[DFT-LDA] Sb4Se3Te3 [Pmn21], +1% biaxial strain in the (010) plane, other dimensions held: hole mass (harmonic mean over directions) = 0.677 m_e
[DFT-LDA] pyrochlore Pb₂Nb₂O₇, -1.6% isotropic strain within the (001) plane (remark: doubtful): hole mass (harmonic mean over directions) = 1.576 m_e
[PBEsol+D3] trigonal GaAl₂PAs₂ [P3m1, trigonal], uniaxial ε_[0001] = +1.5%, ε_⊥ = 0: hole mass (harmonic mean over directions) = 0.188 m_e, energy relative to the unstrained cell = 2.296 meV/atom, uniaxial stress, positive in tension = 2.260 GPa
[PW91] rhombohedral Sc₃AlO₆ [R3, rhombohedral] (remark: doubtful): hole mass (harmonic mean over directions) = 1.392 m_e
[r2SCAN meta-GGA] rhombohedral In₃Al₂As₅ [R3m, rhombohedral]: hole mass (harmonic mean over directions) = 0.143 m_e
[DFT (PBE)] cubic KMgLaMoO₆ [F-43m, cubic] (remark: doubtful): hole mass (harmonic mean over directions) = 1.528 m_e
[PBE+D2] trigonal GeSc₄Te₇ [P-3m1, trigonal]: hole mass (harmonic mean over directions) = 0.389 m_e
[revPBE+D3(BJ)] hexagonal Rb₅AuSe₃ [P-62m, hexagonal] (remark: doubtful): hole mass (harmonic mean over directions) = 2.726 m_e
[DFT (PBE)] monoclinic Ga₄P₃As [Cm, monoclinic], uniaxial [010] strain of -1.5%: hole mass (harmonic mean over directions) = 0.169 m_e, energy relative to the unstrained cell = 2.034 meV/atom, uniaxial stress, positive in tension = -1.933 GPa
[DFT (PBE)] HfSiC2 [P63mc]: hole mass (harmonic mean over directions) = 1.329 m_e
[DFT (PBEsol)] orthorhombic ScAlN₂ [Pna2₁, orthorhombic], -2.25% isotropic strain within the (100) plane (remark: doubtful): hole mass (harmonic mean over directions) = 0.654 m_e
[PBE+D4] rhombohedral Al₄TeSeS₂ [R3m, rhombohedral]: hole mass (harmonic mean over directions) = 0.308 m_e
[r2SCAN meta-GGA] tetragonal BaSrHf₂O₆ [P4/mmm, tetragonal], uniaxial [001] strain of -1% (remark: doubtful): hole mass (harmonic mean over directions) = 1.252 m_e
[rev-vdW-DF2] hexagonal WMoSe₄ [P-6m2, hexagonal], +1% isotropic strain within the (0001) plane: hole mass (harmonic mean over directions) = 0.889 m_e, energy relative to the unstrained cell = 2.627 meV/atom, mean in-plane stress, positive in tension = 2.112 GPa
[DFT (PBEsol)] monoclinic SnGe₃Se₂S₂ [Pm, monoclinic]: hole mass (harmonic mean over directions) = 0.390 m_e
[PBEsol+D3(BJ)] monoclinic Al₄S₃Se₃ [P2/m, monoclinic], uniaxial ε_[100] = +1.5%, ε_⊥ = 0 (remark: doubtful): hole mass (harmonic mean over directions) = 0.488 m_e
[DFT (PBEsol)] trigonal InAlN₂ [P3m1, trigonal]: hole mass (harmonic mean over directions) = 0.401 m_e, shear modulus (Hill average) = 75.95 GPa, Young's modulus (Hill average) = 197.1 GPa, elastic constant C11 = 263.8 GPa, elastic constant C12 = 109.5 GPa
[PBE+D3(BJ)] tetragonal CdHg₃I₈ [P-42m, tetragonal]: hole mass (harmonic mean over directions) = 0.484 m_e
[PBEsol+D3(BJ)] monoclinic SiGe₅N₈ [Pm, monoclinic], +3% biaxial strain in (001), no Poisson relaxation: hole mass (harmonic mean over directions) = 1.273 m_e
[PBE+D3(BJ)] trigonal HfZr₂S₅Se [P3m1, trigonal], shear strain of +2.25% between the [1-100] and [11-20] directions (remark: doubtful: the gap is so narrow that the bands may be inverted): hole mass (harmonic mean over directions) = 0.293 m_e
[DFT (PBEsol)] tetragonal KLiTe [P4/nmm, tetragonal], +1.5% isotropic strain within the (001) plane (remark: doubtful): hole mass (harmonic mean over directions) = 0.618 m_e
[DFT (PBEsol)] trigonal potassium hexafluorotitanate(IV) (K₂TiF₆) [P-3m1, trigonal], shear strain of +1.5% between the [11-20] and [1-100] directions (remark: doubtful): hole mass (harmonic mean over directions) = 5.749 m_e
[PBE+D3] Sr2ZnP2 [Ibam]: hole mass (harmonic mean over directions) = 0.413 m_e
[rSCAN] monoclinic Ge₅HfN₈ [Pm, monoclinic] (remark: doubtful): hole mass (harmonic mean over directions) = 1.619 m_e
[DFT (PBEsol)] triclinic CHfSiO₆ [P1, triclinic], +3% biaxial strain in (100), no Poisson relaxation (remark: doubtful): hole mass (harmonic mean over directions) = 2.498 m_e
[r2SCAN meta-GGA] monoclinic CsLuS₂O₈ [C2/m, monoclinic] (remark: doubtful): hole mass (harmonic mean over directions) = 3.663 m_e
[DFT (PBEsol)] tetragonal BaPbTiSnO₆ [I-4, tetragonal] (remark: doubtful): hole mass (harmonic mean over directions) = 1.704 m_e
[r2SCAN+rVV10] orthorhombic Pb₂InPO₆ [Pmm2, orthorhombic] (remark: doubtful): hole mass (harmonic mean over directions) = 0.482 m_e
[GLLB-SC] trigonal W₃MoSe₆Te₂ [P3m1, trigonal], -1.5% isotropic strain within the (0001) plane: hole mass (harmonic mean over directions) = 1.214 m_e
[DFT (PBE)] cubic Sr₂TiSnO₆ [Fm-3m, cubic], uniaxial [110] strain of +1% (remark: doubtful): hole mass (harmonic mean over directions) = 1.116 m_e
[DFT (PBE)] monoclinic In₂ScAlN₄ [Pm, monoclinic], lattice fixed to that of In₂GaAlN₄ (remark: doubtful): hole mass (harmonic mean over directions) = 0.490 m_e
[GLLB-SC] Ga2Al3Sb5 [Cm]: hole mass (harmonic mean over directions) = 0.138 m_e